Simulation summary

Task: estimate the HSEsol result for CsCl-type GdCu(110) (slab thickness = 12.2 Å).
Answer: theoretical electronic band gap 0.00 eV

Q: What does AM05 give for the (100) surface of LaZrSi (P4/nmm) (10.6 Å film)?
A: The density of states N(E) averaged over approximately E_F ± 0.2 eV is 1.097 states/eV per atom.

Q: What does DFT-PBEsol give for SrGaAlSe₄ (P4/nbm, no. 125)?
A: The m_e* is 0.30 m0.

Q: What does SG4 give for I-site Br (Br_I) (site 2 of 2) in K₂ScTlI₆ (R3, no. 146) (1/24 substitution)?
A: The substitutional energy is -0.50 eV.

Task: estimate the hybrid DFT (HSE06) result for Hf substituting for Zr in YZrCo2 (P4/mmm) (1 in 8).
Answer: density of states N(E) averaged over approximately E_F ± 0.4 eV 0.444 states/eV per atom, DOS spin polarization near E_F 22.42 %, total spin moment per cell 11.46 μB and max. atomic spin moment m_s 1.611 μB

Task: estimate the SevenNet-0 (machine-learned potential) result for a neutral Ru vacancy in RuOsTe4 (P2/m) (24-atom cell, from the pure elements).
Answer: defect formation energy 0.78 eV

Q: What does DFT-PBEsol give for Ge-site Sb (Sb_Ge) (next to 2 Ge and 2 Sn) in ordered Sn₀.₅Ge₀.₅ (P4̄m2, no. 115) (1/16 substitution)?
A: The substitutional energy is 0.19 eV.

Q: What does rev-vdW-DF2 give for AlNi₃Te₄Br₄ (P1, no. 1)?
A: The ΔE_f is -0.48 eV atom⁻¹.

Task: estimate the DFT-PBEsol result for a two-dimensional (2D) nanosheet of AuInTe₂.
Answer: ionization potential (IP) 5.54 eV

Q: What does DFT-PBEsol give for Ca substituting for Y (5-fold site) in Y5Co2Si (Fmmm) (1 in 20)?
A: The cell parameter a is 10.28 Å, the lattice constant b is 10.36 Å, the c is 13.34 Å, the average distance from the dopant site to its 5 nearest neighbors is 3.026 Å and the volumetric strain based on volume per atom is 0.741 %.

Q: What does DFT (r2SCAN) give for neutral antisite Ag on the Sc sublattice (Ag_Sc) in Sc₂AgAl₂ (P4/mbm, no. 127) (30-atom host supercell)?
A: The density of states N(E) averaged over approximately E_F ± 0.4 eV is 0.630 states/eV per atom.

Q: What does DFT-PBEsol give for Ti₂GaC MAX phase(101̄0) (slab thickness = 5.3 Å)?
A: The E_surf is 2.66 J/m^2.

Task: estimate the r2SCAN+rVV10 result for Co₂Pd₂Ni₅ (C2/m, no. 12).
Answer: density of states N(E) averaged over approximately E_F ± 0.4 eV 0.964 states/eV per atom, DOS spin polarization near E_F -73.33 % and max. atomic spin moment m_s 2.080 μB

Task: estimate the r2SCAN+D3(BJ)+SOC result for Zr₂AuAg (I4/mmm, no. 139).
Answer: density of states N(E) averaged over approximately E_F ± 0.4 eV 0.913 states/eV per atom

Q: What does WC give for the (010) surface of TaNb2Mo3 (Amm2) (6.4 Å film) (remark: doubtful: it includes the strain energy of another functional's geometry)?
A: The E_surf is 3.52 J/m^2.

Q: What does DFT (r2SCAN) give for In-site Ni (Ni_In) (6-fold site) in Pd₂In₃ (P3̄m1, no. 164) (1/18 substitution) (remark: doubtful)?
A: The substitutional energy is 1.71 eV.

Q: What does DFT (r2SCAN) give for ordered In₀.₁₂₅Ga₀.₆₂₅Al₀.₂₅As (C2, no. 5)?
A: The m_e* is 0.08 m0.

Task: estimate the MACE-MPA-0 (machine-learned potential) result for Be₃HgTe₄ (P4̄3m, no. 215).
Answer: G_Hill 31.80 GPa, Young's modulus (Voigt–Reuss–Hill average) 81.40 GPa, elastic stiffness coefficient c11 90.92 GPa, elastic stiffness coefficient c12 46.93 GPa, elastic stiffness coefficient c44 40.72 GPa and isotropic Poisson ratio (VRH) 0.280

Task: estimate the DFT (r2SCAN) result for a neutral Li vacancy (next to 4 Li and 4 Mg) in Li2MgSi (F-43m) (64-atom cell) (remark: doubtful).
Answer: total spin moment per cell 1 μB

Task: estimate the DFT-PBEsol result for the (001) surface of Ti2GeO6 (P42/mnm) (13.2 Å film).
Answer: ionization potential (IP) 5.89 eV

Task: estimate the DFT-PBEsol result for Ti₃Au₅(110) (P4/mmm, no. 123) (slab thickness = 9.6 Å).
Answer: density of states N(E) averaged over approximately E_F ± 0.2 eV 0.897 states/eV per atom, DOS spin polarization near E_F 8.74 % and max. atomic spin moment m_s 0.873 μB

Q: What does hybrid DFT (HSE06) give for NbW4Mo2 (Fmm2) (remark: doubtful: it includes the strain energy of another functional's geometry)?
A: The ΔE_f is -0.03 eV atom⁻¹.

Task: estimate the DFT (r2SCAN) result for ScCoTiSi₂(010) (C2/m, no. 12) (slab thickness = 7.7 Å).
Answer: E_surf 2.34 J/m^2

Q: What does MACE-MPA-0 (machine-learned potential) give for NiSi (Pmmn) (remark: doubtful: it relaxed to a cell whose proportions differ from the given one's by over 8%)?
A: The ΔE_f is -0.46 eV atom⁻¹.
When NiSi (Pnma) is measured, the formation enthalpy is -20.5 kcal/mol (298 K).

Task: estimate the DFT (r2SCAN) result for Cu-site Sc (Sc_Cu) in L12 AuCu₃ (1/24 substitution).
Answer: cell parameter a 3.760 Å, average distance from the dopant site to its 12 nearest neighbors 2.723 Å and volumetric strain based on volume per atom 2.186 %

Task: estimate the r2SCAN+rVV10 result for ZrRuFeSn(110) (F4̄3m, no. 216) (slab thickness = 4.4 Å).
Answer: total magnetic moment per atom 0.46 μ_B/atom

Task: estimate the DFT (r2SCAN) result for Hf2Zr7 (P-62m).
Answer: density of states N(E) averaged over approximately E_F ± 0.2 eV 1.020 states/eV per atom

Q: What does MACE-MPA-0 (machine-learned potential) give for SrAu₆Si (R3̄m, no. 166)?
A: The ΔE_f is -0.30 eV atom⁻¹.

Q: What does hybrid DFT (HSE06) give for neutral interstitial O (Oᵢ) in CoPt₅ (Amm2, no. 38) (36-atom host supercell) (remark: doubtful)?
A: The total spin moment per cell is 21.96 μB.

Q: What does DFT (r2SCAN) give for Si-site Br (Br_Si) in hexagonal chromium disilicide (1/18 substitution) (remark: doubtful: the moment doesn't fit the electron count, so bands are partly filled on this k-mesh)?
A: The total spin moment per cell is 1.148 μB and the max. atomic spin moment m_s is 0.731 μB.

Task: estimate the DFT (r2SCAN) result for Cd substituting for In in Zr4InGe (P4/mcc) (25% Cd).
Answer: cell parameter a 6.805 Å, c 5.551 Å, average distance from the dopant site to its 10 nearest neighbors 2.967 Å and volumetric strain based on volume per atom -0.216 %

Q: What does r2SCAN+rVV10 give for Pd₆Ge₂As (P31m, no. 157)?
A: The density of states N(E) averaged over approximately E_F ± 0.4 eV is 0.245 states/eV per atom.